{"formula": "Hf2Pt3Zn3Zr", "sg": "Amm2", "xc": "PET-OMat-S (machine-learned potential)", "mean atomic volume [Å³ per atom]": 17}
{"formula": "Zn2GeO4", "sg": "Pbam", "case": "on the lattice of Zn2SiO4", "lab value": "unstrained Zn2GeO4 (willemite, R-3): band gap = 4.6 eV", "xc": "HSE06", "theoretical minimum direct energy gap [eV]": 3.967}
{"formula": "L12 MnNi3", "lab value": "ordered moment = 3.2 μB (for Mn, ordered alloy)", "xc": "r2SCAN+SOC", "average DOS within approximately ±0.2 eV of the Fermi level [states/eV per atom]": 0.505, "maximum site-projected spin moment [Bohr magnetons]": 3.623, "maximum on-site orbital magnetic moment (absolute value) [Bohr magnetons]": 0.032}
{"formula": "S2Sb", "sg": "C2/m", "xc": "r2SCAN+D3(BJ)", "remark": "without LO-TO splitting", "ω_max(Γ) [cm^-1]": 485}